Computed values

[PBE+D3] BaHgSe2 in Pmc21: ΔEf = -1.2 eV atom⁻¹